{"formula": "unsupported 2-cation-layer (001) slab cleaved from ferroelectric o-HfO2 (Pca21)", "case": "polar axis along c, 2 × (O → 2 F) per face per 26 Å² cell, face polarity as cut", "xc": "HSE06 on r2SCAN+rVV10 geometries", "remark": "not checked against measurements; the film left that phase as it relaxed, and what it became depends on the search", "surface excess energy per unit area, averaged over the top and bottom surfaces and referenced to the crystal and free HF and H2O at 0 K [J/m²]": -1.461, "energy with respect to the bulk monoclinic (P21/c) phase and isolated HF and H2O molecules at 0 K [meV per cation]": -1122.5, "vacuum level on the side the polarization points toward minus that on the opposite side [eV]": 0.00}
{"formula": "SiMe3Cl adsorbed on hydroxylated bixbyite Y2O3(111), with 3.1 bridging OH per nm²", "case": "molecular adsorption, coverage 0.52 nm⁻²", "xc": "HSE06-D3//r2SCAN+rVV10", "remark": "not checked against measurements; at best metastable, as a reacted form is lower in r2SCAN+rVV10", "energy of adsorption, negative when adsorption is favorable [eV]": -0.90}
{"formula": "α-cristobalite SiO2(101) with single silanols (one OH per surface Si) at 4.9 per nm²", "case": "reaction O-Hf(OMe)3* + H2O → O-Hf(OH)(OMe)2* + MeOH (co-reactant's ligand exchange; following O-H* + Hf(OMe)4 → O-Hf(OMe)3* + MeOH; the grafted Hf is bonded to one O and one OH of the surface), in-plane supercell area 1.63 nm²", "xc": "r2SCAN+rVV10", "new Hf-O bond length in the product [angstrom]": 2.04}
{"formula": "gaseous CdF", "xc": "PBE0-D3(BJ)", "electric dipole moment [D]": 3.69, "HOMO energy level [eV]": -6.68, "calculated frontier orbital energy gap [eV]": 2.90, "E_ZPVE [kJ/mol]": 3.1, "standard molar entropy S°_m(298 K) [J/(mol K)]": 242, "harmonic wavenumber of the most intense infrared absorption [cm-1]": 511}
{"formula": "β-Ga2O3", "case": "(N_{O}–Si_{Ga}) defect complex, charge 0, O position with CN 4 and d(O–Ga) = 1.87–2.07 Å, plus Ga position with CN 4 and d(Ga–O) = 1.84–1.87 Å", "xc": "r2SCAN meta-GGA", "mean Bader charge on 2 O atoms at 2.1 Å from the defect centre [e]": -1.47, "net Bader charge of one oxygen atom located 2.2 Å from the centre of the defect [e]": -1.50, "net Bader charge of one gallium atom located 2.5 Å from the centre of the defect [e]": 1.95, "mean Bader charge on 2 Ga atoms at 2.6 Å from the defect centre [e]": 1.96, "mean Bader charge on 2 O atoms at 3.0 Å from the defect centre [e]": -1.30, "mean Bader charge on 2 O atoms at 3.1 Å from the defect centre [e]": -1.30}
{"formula": "the gas-phase reaction Al(CH3CH(CH3)O)(CH3)2 + cyclo[CH2SiH2CH2SiH2] → Al(CH2SiH2CH2SiH2CH3)(CH3CH(CH3)O)(CH3)", "case": "second reactant: a molecular model of a carbosilane ring of two Si; surface modeled: a low-k organosilicate", "xc": "r2SCAN-D4//ωB97X-D3(BJ)", "remark": "not checked against measurements; another of the model's groups binds in the highest saddle, which may lie too low", "ΔH‡ (298 K, singlet path, vs. separated reactants) [kJ/mol]": 79.8}
{"formula": "gaseous Si2H5(NiPr2)⁻", "case": "doublet, anion of: (diisopropylamino)disilane", "xc": "ωB97X-D3(BJ)", "remark": "the ion is at best metastable", "shortest C–H bond [angstrom]": 1.101, "largest bond distance r(C–H) [angstrom]": 1.106, "C–C bond length [angstrom]": 1.538, "internuclear distance of the C–N bond [angstrom]": 1.460, "internuclear distance of the Si–N bond [angstrom]": 1.820, "shortest Si–H bond [angstrom]": 1.505}
{"formula": "loss of H⁺ from [Ru(HO2)(H2O)5]²⁺ to form [Ru(HO2)(OH)(H2O)4]⁺ in aqueous solution", "case": "ligand, in any protonation state: peroxide", "xc": "r2SCAN-D4/SMD//B3LYP-D4 with no outer waters and a literature proton hydration energy", "remark": "the same calculation in ωB97M-V/SMD missed its lab check; the method's mean absolute error on like measurements is 4.0 log units", "dissociation constant (pKa, 25 °C)": 0.1}
{"formula": "amorphous In-Ga-O with In:Ga = 1:1", "case": "O atom (of a hydroxyl; neighbours In at 2.11 Å (which has 5 O), In at 2.12 Å (6 O); H at 0.989 Å; 0.99 Å from the defect) at interstitial H (charge -1; as a hydroxyl; nearest metals Ga at 2.6 Å, In at 2.6 Å, In at 2.6 Å, In at 2.7 Å and In at 3.2 Å)", "xc": "LAK on r2SCAN geometries", "remark": "such values missed their lab check; a learned potential made the glass; it may ionize in a larger cell; metals trap two of the electrons, and in HSE06 such forms are almost never as stable as charge +1; the sign means little, as η is near 1", "¹⁷O quadrupolar coupling constant C_Q [MHz]": -4.42, "electric-field-gradient (EFG) asymmetry η": 0.86}
{"formula": "gas-phase ion-pair formation e⁻ + ZrMeF3 → ZrMeF2⁺ + F⁻ + e⁻", "xc": "B2GP-PLYP-D3(BJ)//ωB97X-D3(BJ)", "remark": "not checked against measurements", "thermochemical onset at 0 K [eV]": 10.79}
{"formula": "interstitial H atom in a stack of amorphous SiO2 between two Ru(0001) electrodes, with 1.1 excess O atoms per nm²", "case": "9.7 Å from the outer electrode plane, interface 1, amorphous SiO2 region, 10.5×10¹³ per cm²", "xc": "r2SCAN meta-GGA", "remark": "one site in one model; a lone defect's would differ; only one void was searched; not checked against measurements", "E^f at EF of the metal electrode, vs. H2 molecules [eV]": 1.81}
{"formula": "AlMe2(OiPr) adsorbed on Ru(0001), with a quarter layer of O in hcp hollows (2×2)", "case": "coverage 0.99 per nm², intact", "xc": "r2SCAN+rVV10", "remark": "not checked against measurements; counts from the monomer, though the vapour can be largely dimers", "energy of adsorption, negative when adsorption is favorable [eV]": -2.53}
{"formula": "clean (110) surface of molybdenum", "case": "reaction [C6H5N]H* + SiH3(NiPr2) → [C6H5N]SiH3* + HNiPr2 (SiH3(NiPr2) = (diisopropylamino)silane) at a full inhibitor layer of aniline (bound by aniline → C6H6N* + ½ H2; 2.6 per nm²), 1.54 nm² periodic slab, gas held at 10 Pa", "xc": "transition-state theory on rev-vdW-DF2//r2SCAN+rVV10", "remark": "not checked against measurements; an unconfirmed saddle; with estimated vibrations", "log k (base 10, k in s⁻¹) for the surface reaction from the adsorbed state at 250 °C": -4.6}
{"formula": "aqueous cleavage of the Sn-O bond of Sn(OH)3-OIn(OH)2(H2O) (a cluster model of an oxide of In, Ga, Zn or Sn, such as IGZO or ITO) by F⁻", "case": "microsolvated by 3 extra waters, 1 mol/L etchant, metal binds the entering ligand first", "xc": "LC-ωPBE-D3(BJ)/SMD//B3LYP-D4", "remark": "this method missed its lab check; the metal has fewer neighbors than in many solids, so may react far more easily than its film; the metal may hold too few waters; ωB97M-V's barriers on metals are below measured ones; forms with a further bridge, which can be much lower, were left out", "Gibbs free energy barrier at 25 °C (largest rise from the reactants or any preceding minimum) [kJ/mol]": 39.2, "common logarithm of the transition-state theory (TST) rate per bond per second in 1 molar etchant at 25 °C": 5.9}
{"formula": "gaseous SnCl3(NHMe)", "case": "name: trichloro(methylamido)tin", "xc": "PBE0-D3(BJ)//ωB97X-D3(BJ)", "remark": "not checked against measurements; the ion is at best metastable", "adiabatic IP [eV]": 8.70}
{"formula": "amorphous In-Ga-Zn oxide (In:Ga:Zn = 1:1:2)", "case": "Zn atom (bonded to 5 O at 1.92 to 2.33 Å), defect-free, quenched sample 4", "xc": "LAK on r2SCAN geometries", "remark": "such values missed their lab check; a learned potential made the glass; the sign means little, as η is near 1", "electric quadrupole interaction constant C_Q(⁶⁷Zn) [MHz]": 26.8}
{"formula": "Al(C2H5)2I on the Al-terminated (110) surface of Al3Ti", "xc": "r2SCAN+rVV10//rev-vdW-DF2", "remark": "the same calculation in rev-vdW-DF2 missed its lab check; some starts fell apart, so it may be short-lived", "Ead (negative = bound) [eV]": -1.44, "formation energy (reference phases: Al(s), CH4(g), HI(g), H2(g)) [eV]": 0.66}
{"formula": "adatom of S on the S face on free-standing monolayer WSSe (Janus 2H)", "xc": "dielectric-dependent range-separated hybrid r2SCAN", "remark": "depends on the cell's size; a charge is only barely stable; such values missed their lab check", "(+1/0) level relative to the valence band maximum [eV]": 0.05, "(+1/0) level's depth below the conduction band minimum [eV]": 2.71, "defect level ε(+1/0) with respect to the vacuum level [eV]": -6.06}
{"formula": "pristine rhodium (111) substrate", "case": "C atom (bonded to 3 H and O) of intact adsorbed SiMe3(OMe), adsorbed at an areal density of 1.01/nm²", "xc": "r2SCAN ΔSCF on r2SCAN+rVV10 geometries", "remark": "its lab check passed, but had no case like this", "EB(C 1s) (EF = 0, calibrated to one experimental line) [eV]": 285.98}
{"formula": "gas-phase reaction Sn(nPr)4 → Sn(nPr)3 + nPr", "xc": "a collision-limit estimate on ωB97M(2)//PBE0-D3(BJ)", "remark": "not checked against measurements", "upper limit of log10 k∞ (k∞ in s⁻¹) at 200 °C": -9.6, "upper limit of log10 k∞ (k∞ in s⁻¹) at 300 °C": -4.1, "upper limit of log10 k∞ (k∞ in s⁻¹) at 400 °C": -0.2}
{"formula": "WSi2", "sg": "I4/mmm", "case": "free-standing 1.14 nm thick (110) film, 5 atomic layers", "xc": "RPBE on rescaled r2SCAN geometries", "DOS at EF [states/(eV atom)]": 0.451}
{"formula": "non-crystalline InGaZnO4 formed by cooling at 270 kelvin per picosecond", "case": "Ga atom (neighbours O at 1.87, 1.90, 1.94 and 2.04 Å; H at 1.70 Å; nearest metal Ga at 3.04 Å; 1.7 Å from the defect) at an O vacancy holding two H (charge 0; as two H on metals; the missing O was bonded to 2 In and 2 Ga; nearest metals Ga at 1.8 Å, In at 2.1 Å, Ga at 2.4 Å, In at 2.5 Å and In at 3.6 Å)", "xc": "HSE06 on r2SCAN geometries", "remark": "such values missed their lab check; a learned potential made the glass", "gallium-71 quadrupolar coupling C_Q [MHz]": 15.3, "electric-field-gradient (EFG) asymmetry η": 0.59}
{"formula": "corundum (Al2O3)", "case": "(C_{Al}–H_{i}) defect complex, charge -1, spin 1/2, about C1 symmetry, nucleus: Al with 6 O at 1.84 to 2.13 Å, 3.08 Å from the atom with the most spin", "xc": "HSE06 hybrid DFT", "remark": "this charge is never the stable one; the isotropic part lacks core polarization", "a_iso(²⁷Al) [MHz]": 11.7, "²⁷Al anisotropic hyperfine constant b (A∥ = a + 2b) [MHz]": 1.41}
{"formula": "the reaction MoO(NH)(OH)Cl2* → MoO(NH)(OH)Cl* + Cl* on Mo/N-terminated β-Mo2N(001)", "xc": "harmonic transition-state theory on RPBE//rev-vdW-DF2", "log10 k_fwd (s⁻¹) at 200 °C": 12.3, "log10 k_fwd (s⁻¹) at 300 °C": 12.4, "log10 k_fwd (s⁻¹) at 400 °C": 12.4, "log10 of the backward rate constant in site⁻¹ s⁻¹ at 300 °C and unit coverages": 6.2}
{"formula": "the gas-phase dissociative ionization e⁻ + InPhCl2 → InPhCl + Cl⁺ + 2 e⁻", "xc": "ωB97M-V//ωB97X-D3(BJ)", "remark": "not checked against measurements", "thermochemical onset at 0 K [eV]": 16.98}
{"formula": "a free-standing (101) film of 5 cation layers cut from tetragonal (P42/nmc) ZrO2", "case": "indexed on a 3.6 × 3.6 × 5.2 Å cell, with 1 × (O replaced by 2 F) on each face per 45 Å² cell", "xc": "r2SCAN+rVV10", "remark": "not checked against measurements", "surface formation energy (mean of both faces, relative to the crystal and free HF and H2O at 0 K) [J/m²]": 0.6, "energy with respect to the bulk monoclinic (P21/c) phase and isolated HF and H2O molecules at 0 K [meV per cation]": 217.9, "parent bulk phase energy with the monoclinic (P21/c) bulk set to zero [meV per cation]": 60.9, "surface reaction energy for HF on the bare film, per O swapped for 2 F with H2O eliminated (negative if downhill) [eV]": -2.576, "abs(E_vac(top face) − E_vac(bottom face)) [eV]": 0.00, "change in ionization potential relative to the bare film (from the bulk VBM, averaged over both surfaces) [eV]": 0.79}
{"formula": "loss of a C atom from CCCC* to the Al-terminated RuAl(100) surface, leaving CCC* + C*", "xc": "RPBE//rev-vdW-DF2", "activation energy (Ea) relative to the adsorbed reactant state [eV]": 2.01}
{"formula": "amorphous In-Ga-Zn oxide (In:Ga:Zn = 5:1:6)", "case": "In atom (bonded to 5 O; 3.08 Å from the defect) at interstitial H (charge -1; as a hydroxyl; nearest metals In at 2.6 Å, In at 2.7 Å, In at 2.7 Å, Zn at 2.8 Å and Ga at 2.9 Å)", "xc": "r2SCAN meta-GGA", "remark": "such values missed their lab check, which had only other elements; a learned potential made the glass; metals trap two of the electrons, and in HSE06 such forms are almost never as stable as charge +1; includes a lasting rearrangement of the glass", "¹¹⁵In C_Q [MHz]": 288, "electric-field-gradient (EFG) asymmetry η": 0.58}
{"formula": "bare Cu(111)", "case": "reaction Zr(NMe2)4 → Zr(NMe2)3* + NMe2* (Zr(NMe2)4 = tetrakis(dimethylamido)zirconium) at a full inhibitor layer of acetic acid (bound by AcOH → C2H3O2* + ½ H2; 6.7 per nm²), less one molecule per cell,, 1.48 nm² cell", "xc": "r2SCAN+rVV10", "remark": "not checked against measurements; the inhibitors move aside, over an unknown barrier", "final-state energy with products adsorbed, relative to reactants at infinite separation [eV]": -1.30}
{"formula": "excess Cu atom in non-crystalline ZrSiO4", "case": "+2 charge state, average over supercells", "xc": "r2SCAN meta-GGA", "remark": "a learned potential made the glass", "Bader charge of Cu at the start of migration [e]": 1.21, "net spin moment at the initial site of the migration path [μ_B]": 1, "shortest interatomic distance to Cu in the initial state of migration [angstrom]": 1.84, "strain energy of the amorphous host at the initial state of the hop [eV]": 2.25}
{"formula": "Ge(111) surface covered with adsorbed hydrogen", "case": "reaction SnH4(g) + H* → SnH3* + H2(g) (exchange with a surface group; the two bonds swap partners) at a surface Ge atom, in-plane supercell area 1.25 nm²", "xc": "r2SCAN+rVV10", "remark": "not checked against measurements; other bonds change too; the product isn't quite the equation's", "net reaction energy including product desorption, from separated reactants to separated products [eV]": 0.32, "reaction energy ΔE, separated reactants → adsorbed products (before desorption) [eV]": 0.30, "ΔE_des of the gaseous product [eV]": 0.02}
{"formula": "non-crystalline In–Ga–Zn oxide with [In]:[Ga]:[Zn] = 3:1:2", "case": "In atom (bonded to 5 O; to 6 O without the defect; 2.47 Å from the defect) at an O vacancy holding one H (charge +1; as H on metal; the missing O was bonded to 3 In and 1 Zn; nearest metals Zn at 2.0 Å, In at 2.2 Å, In at 2.5 Å, In at 2.5 Å and In at 3.6 Å)", "xc": "r2SCAN meta-GGA", "remark": "such values missed their lab check, which had only other elements; a learned potential made the glass", "¹¹⁵In C_Q [MHz]": -162, "electric-field-gradient (EFG) asymmetry η": 0.69}